At the r2SCAN level, Te on the S site (site 1 of 5) in 15R-ZnS [R3m, rhombohedral] (substituted fraction x = 1/15) shows a lattice parameter a of 3.841 Å, a cell length c of 47.23 Å, an avg. dopant–NN distance (4 neighbors) of 2.570 Å and an atomic volume change ΔΩ/Ω$_0$ of 2.705 %.
At the r2SCAN level, ordered Zr$_{0.5}$Ti$_{0.5}$N [P$\bar{3}$m1, trigonal] shows a lattice parameter a of 3.124 Å, a cell length c of 15.30 Å, a density of 6.436 g cm⁻³, an average nearest-neighbor distance of 2.200 Å and a shortest interatomic distance of 2.157 Å.
According to PBEsol, ScNi$_2$Sb [Fm$\bar{3}$m, cubic] has a lattice parameter a of 6.171 Å.
According to HSE06, K2MnCl4Br2 [I4/mmm] has a lattice parameter a of 7.101 Å, a cell length c of 10.12 Å, a density of 2.830 g cm⁻³, an average nearest-neighbor distance of 2.599 Å and a shortest interatomic distance of 2.272 Å.
According to r2SCAN, Fe on the Ag site in L12 Pt$_3$Ag [Pm$\bar{3}$m, cubic] (substituted fraction x = 1/8) has a lattice parameter a of 3.958 Å, an avg. dopant–NN distance (12 neighbors) of 2.752 Å and an atomic volume change ΔΩ/Ω$_0$ of -0.745 %.
At the r2SCAN level, Nb on the Mn site in G-phase MnAl$_{12}$ (substituted fraction x = 1/4) shows a lattice parameter a of 7.469 Å, an avg. dopant–NN distance (12 neighbors) of 2.729 Å and an atomic volume change ΔΩ/Ω$_0$ of 2.188 %.
At the r2SCAN level, NbRh$_5$In$_4$ [P4/mmm, tetragonal] shows a lattice parameter a of 3.063 Å, a cell length c of 17.40 Å, a density of 10.85 g cm⁻³, an average nearest-neighbor distance of 2.769 Å and a shortest interatomic distance of 2.767 Å.
According to r2SCAN, Cl on the Se site (site 2 of 2) in ordered Sn$_3$SbTe$_{0.5}$Se$_{1.5}$ [P$\bar{1}$, triclinic] (substituted fraction x = 1/9) (remark: doubtful: the cells may differ in a second way, such as a distortion that only some of them made, so their differences needn't come from the stated change) has a lattice parameter a of 4.332 Å, a b of 8.844 Å, a cell length c of 9.605 Å, an avg. dopant–NN distance (6 neighbors) of 3.197 Å and an atomic volume change ΔΩ/Ω$_0$ of 3.204 %.
At the r2SCAN level, As on the P site in CrNi$_5$P [P4/mmm, tetragonal] (substituted fraction x = 1/4) shows a lattice parameter a of 3.584 Å, a cell length c of 6.256 Å, an avg. dopant–NN distance (8 neighbors) of 2.288 Å and an atomic volume change ΔΩ/Ω$_0$ of 1.481 %.
According to HSE06, I on the S site (site 2 of 3) in NaScP$_2$S$_6$ [Fdd2, orthorhombic] (substituted fraction x = 1/24) has a lattice parameter a of 8.283 Å, a b of 11.52 Å, a cell length c of 22.04 Å and an atomic volume change ΔΩ/Ω$_0$ of 1.151 %.
At the r2SCAN level, TiNbGaC [P$\bar{6}$m2, hexagonal] shows a lattice parameter a of 3.084 Å and a cell length c of 13.55 Å.
According to r2SCAN, Y on the Lu site in LiLuC$_2$O$_6$ [R$\bar{3}$, rhombohedral] (substituted fraction x = 1/4) has a lattice parameter a of 4.804 Å, a cell length c of 15.67 Å, an avg. dopant–NN distance (6 neighbors) of 2.281 Å and an atomic volume change ΔΩ/Ω$_0$ of 0.584 %.
At the r2SCAN level, Sn on the Ta site in Ta$_2$Nb$_4$MoC$_7$ [R$\bar{3}$m, rhombohedral] (with 25% tin) shows a lattice parameter a of 3.163 Å, a cell length c of 54.45 Å, an avg. dopant–NN distance (6 neighbors) of 2.325 Å and an atomic volume change ΔΩ/Ω$_0$ of 1.405 %.
At the r2SCAN level, a sheet of Ca2MnBr6 shows a lattice parameter a of 4.112 Å, a b of 21.43 Å and a distance between the outermost atomic planes of 3.195 Å.
At the r2SCAN level, MgCdHgTe$_3$ [P$\bar{4}$m2, tetragonal] shows a lattice parameter a of 4.636 Å and a cell length c of 19.45 Å.
At the r2SCAN level, Sc$_4$AuGa$_3$ [P4/mmm, tetragonal] shows a lattice parameter a of 3.364 Å and a cell length c of 13.35 Å.
According to r2SCAN, Mg2Rh5CoB2 [P4/mbm] has a lattice parameter a of 9.317 Å and a cell length c of 2.899 Å.
According to PBEsol, a thin (110)-oriented layer of Ta$_3$MnRu$_2$ (~9 Å thick) has a lattice parameter a of 4.296 Å, a b of 9.721 Å, an average nearest-neighbor distance of 2.583 Å and a distance between the outermost atomic planes of 6.737 Å.
According to r2SCAN, ordered In$_{0.5}$Ga$_{0.125}$Al$_{0.375}$N [P3m1, trigonal] has a lattice parameter a of 3.326 Å and a cell length c of 21.84 Å.
According to r2SCAN, Ba$_3$MgY$_3$Se$_8$ [R$\bar{3}$m, rhombohedral] has a lattice parameter a of 8.384 Å and a cell length c of 22.39 Å.
According to r2SCAN, Sr2Ag5Ga3 [P-4m2] has a lattice parameter a of 4.378 Å and a cell length c of 11.54 Å.
According to r2SCAN, Sn substituting for Sb in LiCu2SbSe4 [I-42m] (1 in 4) has a lattice parameter a of 5.747 Å, a cell length c of 11.33 Å, an avg. dopant–NN distance (4 neighbors) of 2.559 Å and an atomic volume change ΔΩ/Ω$_0$ of -0.469 %.
At the r2SCAN level, La on the Sr site in SrPt$_2$In$_2$ [P2$_1$/m, monoclinic] (with 12.5% lanthanum) shows a lattice parameter a of 4.879 Å, a b of 4.613 Å, a cell length c of 10.42 Å, a mean distance between the dopant and the closest atom of 2.957 Å and an atomic volume change ΔΩ/Ω$_0$ of -0.210 %.
At the r2SCAN level, Rh substituting for Ni (next to 7 Al, 1 Cu and 6 Ni) in Ni6CuAl5 [C2/m] (1 in 12) shows a lattice parameter a of 7.079 Å, a b of 12.04 Å, a cell length c of 4.007 Å, an avg. dopant–NN distance (14 neighbors) of 2.664 Å and an atomic volume change ΔΩ/Ω$_0$ of 1.317 %.